Formula & Case & Theory & Remark & Result \\
\hline
protonolysis reaction ReCl$_{5}$(g) + CH$_{3}$OH(g) → Re(CH$_{3}$O)Cl$_{4}$(g) + HCl(g) & - & ωB97M-V//ωB97X-D3(BJ) & this method missed its lab check on transition metals' reaction enthalpies; strong spin-orbit coupling is left out & Δ$_{r}$H(298 K) -30.5 kJ mol⁻¹; Gibbs free energy of the products relative to the reactants at 100 °C and 1 bar -26.4 kJ mol⁻¹; Gibbs free energy of the products relative to the reactants at 200 °C and 1 bar -25.3 kJ mol⁻¹; Gibbs free energy of the products relative to the reactants at 300 °C and 1 bar -24.4 kJ mol⁻¹; Gibbs free energy of the products relative to the reactants at 400 °C and 1 bar -23.6 kJ mol⁻¹ \\
WO$_{2}$Cl$_{2}$(g) + CH$_{3}$CH(CH$_{3}$)OH(g) → WO$_{2}$(CH$_{3}$CH(CH$_{3}$)O)Cl(g) + HCl(g) & - & r²SCAN-D4//ωB97X-D3(BJ) & the same calculation in ωB97M-V missed its lab check on transition metals' reaction enthalpies & Δ$_{r}$H(298 K) -10.1 kJ mol⁻¹ \\
the gas-phase ligand exchange Co(Me-amd)2 + AlCl3 → Co(Me-amd)Cl + Al(Me-amd)Cl2 & Me-amd: N,N'-dimethylacetamidinate & ωB97M-V//ωB97X-D3(BJ) & not checked against measurements & Δ$_{r}$H(298 K) -106.0 kJ mol⁻¹; Gibbs free energy of the products relative to the reactants at 100 °C and 1 bar -111.6 kJ mol⁻¹; Gibbs free energy of the products relative to the reactants at 200 °C and 1 bar -112.5 kJ mol⁻¹; Gibbs free energy of the products relative to the reactants at 300 °C and 1 bar -113.2 kJ mol⁻¹; Gibbs free energy of the products relative to the reactants at 400 °C and 1 bar -113.9 kJ mol⁻¹ \\
gas-phase protolysis Zr(N(CH$_{3}$)$_{2}$)4 + N$_{2}$H$_{4}$ → Zr(N(CH$_{3}$)$_{2}$)3(NH$_{2}$NH) + HN(CH$_{3}$)$_{2}$ & - & ωB97M-V//ωB97X-D3(BJ) & this method missed its lab check on transition metals' reaction enthalpies & Δ$_{r}$H(298 K) -29.2 kJ mol⁻¹; Gibbs free energy of the products relative to the reactants at 100 °C and 1 bar -31.9 kJ mol⁻¹; Gibbs free energy of the products relative to the reactants at 200 °C and 1 bar -33.5 kJ mol⁻¹; Gibbs free energy of the products relative to the reactants at 300 °C and 1 bar -35.1 kJ mol⁻¹; Gibbs free energy of the products relative to the reactants at 400 °C and 1 bar -36.9 kJ mol⁻¹ \\